Calculated properties

Task: estimate the PBEsol on r2SCAN geometries result for Ti interstitial in a-HfO2 (mean of per-cell minimum-energy sites) (remark: not checked against measurements; a learned potential made the glass; an electronic state is unsure; this method may prefer other sites).
Answer: trap level E_t − E_v (+3/+2) 2.65 eV

Q: What does G0W0@ωB97X-D3(BJ)//ωB97X-D3(BJ) give for gaseous tBuOH (name: tert-butanol) (remark: not checked against measurements)?
A: The IE of occupied level 12, numbered from the top with degenerate levels merged is 22.6 eV, the IE of occupied level 13, numbered from the top with degenerate levels merged is 25.2 eV and the IE of occupied level 14, numbered from the top with degenerate levels merged is 31.6 eV.

Q: What does PBEsol on HSE06 geometries give for Sc on Hf's site in HfO2 [Pca21] (charge 0, spin 1/2, about C1 symmetry, nucleus: O with 2 Hf at 2.02 to 2.11 Å and 1 Sc at 2.16 Å, 2.68 Å from the atom with the most spin) (remark: a lower, rearranged state exists; the electron may be partly the host's own)?
A: The ¹⁷O isotropic hyperfine coupling constant is -4.50 MHz, the ¹⁷O dipolar hyperfine coupling T (A∥ = a_iso + 2T) is -13.4 MHz and the integrated spin magnetization in the atom's Voronoi volume is 0.086 electrons.

Q: What does r2SCAN+rVV10 give for sphalerite-type AlN with Ga and La occupying 12.5% and 12.5% of the cation sublattice, respectively (zero external stress, random alloy modelled by one Al36Ga6La6N48 SQS) (remark: not checked against measurements)?
A: The total energy difference with respect to the wurtzite phase is 28.5 meV per formula unit.

Q: What does r²SCAN give for tetragonal niobium trialuminide [I4/mmm] (D0₂₂, [111] uniaxial-stress tension (transverse and shear stresses zero)) (remark: past the first instability in r2SCAN)?
A: The ε_trans along [1-10] at ε_axial = +15% is -1.1 %, the ε_trans along [1-10] at ε_axial = +17.5% is -1.3 %, the ε_trans along [1-10] at ε_axial = +20% is -1.5 %, the ε_trans along [1-10] at ε_axial = +22.5% is -1.7 %, the ε_trans along [1-10] at ε_axial = +25% is -1.8 % and the ε_trans along [1-10] at ε_axial = +27.5% is -1.8 %.

Q: What does r2SCAN-D4/SMD//B3LYP-D4 give for the aqueous cleavage of the Si-N bond of Si(NH2)3-N(CH3)SiH3 (a cluster model of SiCN) by water (3 further explicit waters, in pure water, associative path) (remark: this method missed its lab check)?
A: The Gibbs free energy of the third intermediate (adduct) relative to the separated reactants at 25 °C is -5.9 kJ mol⁻¹, the ΔG_IM4 relative to the sum of the isolated reactants (adduct, T = 25 °C) is 16.6 kJ mol⁻¹ and the ΔG(TS5, Si-N breaking) at 25 °C relative to separated reactants is 22.0 kJ mol⁻¹.

Q: What does RPBE ΔSCF on r2SCAN+rVV10 geometries give for a surface Rh atom (bonded to 9 Rh, and to N of the adsorbate; 0.1 Å above the adsorbate-free surface's top heavy atom; one of 2 alike) beside the adsorbed product of the step NH2* → NH* + H* (earlier: NH2 is adsorbed alone) on pristine Rh(111) (adsorption density 1.01 nm⁻²) (remark: the product may have lower forms)?
A: The BE(Rh 3d5/2) relative to the Fermi edge with single-line experimental calibration is 307.15 eV and the Rh 3d5/2 binding energy shift relative to the substrate peak is -0.07 eV.

Q: What does r²SCAN give for an O atom (bonded to 3 In and 1 Zn; 3.07 Å from the defect) at interstitial H (charge -1; as H on metal; nearest metals In at 1.9 Å, In at 2.0 Å, In at 2.8 Å, Zn at 3.0 Å and In at 3.2 Å) in amorphous In-Zn oxide (In:Zn = 5:1) (remark: not checked against measurements; a learned potential made the glass; usually not the lowest form at this charge; includes a lasting rearrangement of the glass; without the cell's charged background, about 0.2 eV higher per unit of positive charge; with the core hole its sign may differ)?
A: The O 1s binding energy shift in the initial-state approximation, relative to the O mean in the pristine film is -0.72 eV and the initial-state chemical shift of the O 1s XPS binding energy from the same atom's defect-free value is -0.03 eV.